Task: estimate the r2SCAN+rVV10 result for a zero-bias MIM junction of FE Hf$_{0.5}$Zr$_{0.5}$O$_{2}$(001) (Pca2_1) with W(110) on both sides (8 cation planes thick, ordered alloy, bcc W strained to fit the film, abrupt single-domain model, polarization counted from cubic fluorite, with Nb in place of the metal of the electrode's first plane at its top interface, polarized away from the top interface) (remark: not checked against measurements).
Answer: out-of-plane E-field in the film (negative if depolarizing) 4.9 MV/cm

Task: estimate the HSE06 result for a complex of lithium on the zinc site and sodium on the zinc site (LiZn–NaZn) in ZnO (charge -1, spin 1/2, about C1 symmetry, nucleus: Zn with 4 O at 1.95 to 1.99 Å, 4.7 Å from the atom with the most spin).
Answer: ⁶⁷Zn electric quadrupole coupling e²qQ/h -5.74 MHz, nuclear quadrupole coupling asymmetry η 0.50, N↑ − N↓ in the atom's Voronoi cell 0.004 electrons, p-orbital spin population in the atom's PAW sphere 0.002 electrons and integrated d spin density inside the atomic PAW sphere 0.003 electrons

Task: estimate the PBE0-D3(BJ)/SMD//B3LYP-D4 result for Si–Ge bond cleavage in SiH$_{2}$(GeH$_{3}$)-GeH$_{3}$ (a cluster model of SiGe) by HF$_{2}$⁻ in aqueous solution (2 further explicit waters, etchant at 1 mol/L, associative path) (remark: this method missed its lab check; the change with temperature is unreliable; ωB97M-V's barriers for Ge and SiGe are far above those from measured etch rates).
Answer: log10 of the per-bond transition state theory rate in s⁻¹ at 80 °C in 1 M etchant -2.1

Task: estimate the r2SCAN + T-matrix and Boltzmann transport result for platinum at an interstitial site ($\mathrm{Pt_{i}}$) in AlN (neutral, 1e20 defects/cm³, averaged over directions) (remark: this method missed its lab check).
Answer: relative reduction in κ$_{ph}$ (300 K) 78 % and excess thermal resistivity at 300 K 10 m K/kW

Q: What does DD-r2SCAN give for a complex of tin on the hafnium site and tungsten on the hafnium site (SnHf–WHf) in monoclinic HfO$_{2}$ (in its lowest form at each charge) (remark: the supercell may bias an open shell's anisotropy; not checked against measurements)?
A: The rate of change of formation energy with (001) in-plane biaxial tensile strain at charge 0 is 74 meV/% and the dE_f/dε (uniaxial stress ∥ [100], tensile ε > 0, q = 0) is 7 meV/%.

Task: estimate the r2SCAN result for the H interstitial near the interface between HfO$_{2}$/SiO$_{2}$ and Si$_{0.5}$Ge$_{0.5}$(001) strained to Si (0.6 Å into the amorphous SiO2 from interface 1, the upper (001) face of Si0.5Ge0.5 against SiO2, bonded to 1 Ge + 1 Si at charge +1, bonded to 1 Si at charge -1) (remark: one site in one model; its rebonding leaves an atom further out short of a bond; its depth differs with its charge; the same calculation in HSE06 missed its lab check).
Answer: Hubbard U of the defect level, U_eff, with q = 0 as the middle charge state 0.19 eV

Q: What does rev-vdW-DF2 give for Al(N(CH3)2)2(MeCp) adsorbed on Al-terminated D023-ZrAl3(110)?
A: The C–N bond distance in the adsorbate is 1.48 Å.

Task: estimate the RPBE//rev-vdW-DF2 result for I abstraction from CH$_{3}$CH$_{2}$I* forming C$_{2}$H$_{5}$* and I* on Mo(110) functionalized with 2.3 acac per nm² (1.75 nm² cell, acac: acetylacetonate) (remark: not checked against measurements; the layer rearranges into a higher form than its reference, and a lower one may exist; the layer has a lower arrangement that the search missed).
Answer: energy change of the surface reaction, each species adsorbed on its own -1.51 eV

Q: What does optB86b-vdW on r2SCAN geometries give for solute Ta atoms in Pd$_{2}$Si [P$\bar{6}$2m] (rich limits set by the pure elements or spontaneous vacancies, ignoring other compounds) (remark: not checked against measurements)?
A: The Q$_{int}$ (equilibrium, Pd-rich, from the most stable site) is 4.12 eV and the Q$_{int}$ (equilibrium, Si-rich, from the most stable site) is 3.65 eV.

Task: estimate the r2SCAN result for a complex of boron on the silicon site and phosphorus on the silicon site (BSi–PSi) in α-quartz SiO$_{2}$ (net spin 1 μB at charge -1 and 0 μB at charge -2, in a metastable form at charge -1) (remark: one charge is never the lowest (negative U); the pair isn't bound at some charges; such values missed their lab check).
Answer: reorganization energy in charge state -1, from the optimized geometry of charge state -2 2.74 eV and reorganization energy in charge state -2, from the optimized geometry of charge state -1 2.60 eV

Task: estimate the r2SCAN result for a complex of aluminum on the hafnium site and tantalum on the hafnium site (AlHf–TaHf) in ZrHfO$_{4}$ [Pc] (polar orthorhombic phase, Hf and Zr in alternate (001) planes, charge 0) (remark: such values missed their lab check).
Answer: O 1s BE(defective) − BE(pristine), initial state only, single atom, higher-valued of 2 kinds of site at 3.7 Å from the defect centre 0.52 eV

Q: What does r2SCAN on HSE06 geometries give for a complex of gallium on the tin site and gallium on the tin site (GaSn–GaSn) in cassiterite (SnO$_{2}$) (charge -1, spin 1/2, about Cs symmetry, nucleus: Sn with 6 O at 2.04 to 2.18 Å, 2.18 Å from the atom with the most spin)?
A: The N↑ − N↓ in the atom's Voronoi cell is -0.007 electrons.

Q: What does LAK on r2SCAN geometries give for an O atom (bonded to 1 In and 2 Ga; 3.73 Å from the defect) at an O vacancy (charge 0; the missing O was bonded to 2 In and 2 Ga; nearest metals Ga at 1.5 Å, In at 1.8 Å, In at 2.2 Å, Ga at 2.5 Å and Ga at 3.7 Å) in amorphous In-Ga oxide (In:Ga = 1:2) (remark: such values missed their lab check; a learned potential made the glass)?
A: The ¹⁷O NMR quadrupolar coupling parameter C_Q is 4.99 MHz.

Task: estimate the r2SCAN with a full core hole result for an O atom (of a hydroxyl; neighbours In at 2.21 Å (which has 6 O), In at 2.30 Å (5 O), In at 2.37 Å (6 O); H at 0.970 Å; 0.97 Å from the defect) at interstitial H (charge +1; as a hydroxyl; nearest metals In at 2.6 Å, In at 2.6 Å, In at 2.9 Å, In at 3.4 Å and In at 3.5 Å) in amorphous oxide of In and Zn in the atomic ratio 2:1 (1 eV broadening, energy scale calibrated to ZnO's measured peak) (remark: such values missed their lab check; a learned potential made the glass).
Answer: photon energy at which the O K-edge absorption cross section first reaches 0.25 Mb 533.25 eV, O K-edge XAS centroid (528–548 eV) 539.10 eV, energy position of peak 1 of 2 in the O K-edge X-ray absorption near-edge structure 535.2 eV and energy of the 2nd of 2 maxima in the oxygen K-edge X-ray absorption spectrum 540.2 eV

Task: estimate the PBE0-D3(BJ)/SMD//B3LYP-D4 result for the aqueous cleavage of the Si-O bond of Si(OH)F2-OSiH3 (a cluster model of SiO2) by OH⁻ (1 further explicit water, etchant at 1 mol/L, associative path) (remark: this method missed its lab check; with so few waters the separated reactants lie too high, so the etchant seems too reactive).
Answer: complexation free energy at 25 °C (reactant complex minus separated reactants) -64.0 kJ/mol, ΔG‡(TS1) relative to separated reactants (Si–O formation + 2 H transfers, 25 °C) -5.0 kJ/mol, Gibbs free energy change for forming the intermediate adduct from the separated reactants at 25 °C -80.5 kJ/mol, free energy of the second transition state (Si–O bond breaking and hydrogen transfer) with respect to the isolated reactants at 25 °C -22.6 kJ/mol and Gibbs energy ΔG of the post-reactive complex relative to the reactants at infinite separation (25 °C) -69.9 kJ/mol

Task: estimate the PBEsol on r2SCAN+rVV10 geometries result for a 4-cation-layer (0001) free-standing slab of La$_{2}$O$_{3}$ in the hexagonal P-3m1 phase (indexed on a 3.9 × 3.9 × 6.1 Å cell, 2×2 cell, with 3 HF taken up on each face per 53 Å² cell) (remark: not checked against measurements; the film left that phase as it relaxed, and what it became depends on the search; the phase may yet survive in DFT; sensitive to the arrangement of H).
Answer: magnitude of the vacuum-level offset between the two faces 0.00 eV

Q: What does DLPNO-CCSD(T)/CBS//B3LYP-D4 plus ωB97M-V/SMD solvation give for the aqueous-phase scission of the Si-O linkage by F⁻ in the Si(CH$_{3}$)(OH)$_{2}$-OSiH$_{3}$ cluster representing a low-κ organosilicate dielectric (no further explicit waters, etchant at 1 mol/L, associative path) (remark: this method missed its lab check; with so few waters the separated reactants lie too high, so the etchant seems too reactive)?
A: The complexation free energy at 25 °C (reactant complex minus separated reactants) is -39.7 kJ/mol, the ΔG of TS1 for Si-F bond formation at 25 °C with respect to the separate reactants is -9.8 kJ/mol, the Gibbs free energy change for forming the intermediate adduct from the separated reactants at 25 °C is -35.9 kJ/mol, the ΔG(isolated reactants → transition state 2) for cleavage of the Si–O bond at 25 °C is -8.5 kJ/mol and the Gibbs energy ΔG of the post-reactive complex relative to the reactants at infinite separation (25 °C) is -34.5 kJ/mol.

Q: What does DD-RSH-CAM give for interstitial Pd in zinc-blende CdTe [F-43m] (remark: a lower state may be missing; a further charge may be stable; this method missed its lab check)?
A: The upper limit of the stable charge-state range is 1 e and the lowest stable net charge is 0.00 e.

Q: What does r2SCAN give for vacancy-mediated beryllium diffusion in Ti$_{5}$Si$_{3}$ [P6$_{3}$/mcm] (on Ti's site, paired with a vacancy of Ti) (remark: this method missed its lab check; an upper bound)?
A: The diffusion activation energy at constant vacancy concentration is 2.43 eV.

Task: estimate the r2SCAN result for a self-supporting film (orientation (11$\bar{2}$0), thickness 0.68 nm) of Ru [P6$_{3}$/mmc] (5 atomic layers, with 5 H atoms/nm² adsorbed in an ordered layer on the top face) (remark: magnetic here, unlike the bulk, perhaps spuriously).
Answer: H height above the topmost atom of the film 1.21 Å and minimum distance between adsorbed H and its nearest Ru neighbor 1.79 Å

Task: estimate the rev-vdW-DF2 result for a single Pd-for-Ni substitution 4.3 Å under the terminating Al plane of NiAl(100).
Answer: vertical position of Pd above the clean surface's outermost atoms -4.26 Å, displacement Δr of Pd from its nominal lattice site 0.04 Å, shortest Pd–Al distance 2.56 Å, shortest Pd–Ni distance 2.88 Å, Bader charge of the palladium atom -2.09 e and largest atomic displacement in the host lattice 0.12 Å

Q: What does r2SCAN ΔSCF give for palladium on the gallium site (PdGa) in monoclinic Ga$_{2}$O$_{3}$ (charge +1, on the Ga site with 6 O at 1.94 to 2.07 Å, atom: Ga with 6 O at 1.91 to 2.12 Å, 3.1 Å from the defect) (remark: such values missed their lab check, which had only other elements)?
A: The gallium 2p core-electron binding energy minus its value at the same site in the defect-free lattice is 0.40 eV, the Ga 2p core-level shift with respect to the site-averaged pristine bulk value is 0.36 eV, the initial-state Ga 2p binding-energy shift with respect to the corresponding site in the pristine crystal is 0.45 eV and the final-state term of the Ga 2p CLS (referenced to the equivalent site in the defect-free bulk) is -0.05 eV.

Q: What does LDA give for perovskite BaZrO$_{3}$ with 2 substitutional Nd_Ba and 1 V_Ba in 8 formula units (lowest arrangement found, stress-free, space group Pmm2, pseudocubic axes a ≤ b ≤ c) (remark: the same calculation in PBEsol on the r2SCAN+rVV10 structure missed its lab check)?
A: The electronic contribution to the permittivity along a is 4.82, the electronic dielectric constant ε$_{∞}$ along b is 4.90 and the optical dielectric constant along the c axis is 4.89.

Q: What does RPBE on r2SCAN geometries give for dissolved Na in Mo3Si [Pm-3n] (rich limits set by the pure elements or spontaneous vacancies, ignoring other compounds) (remark: not checked against measurements)?
A: The Q$_{int}$ (equilibrium, Mo-rich, from the most stable site) is 6.50 eV and the Q$_{int}$ (equilibrium, Si-rich, from the most stable site) is 6.91 eV.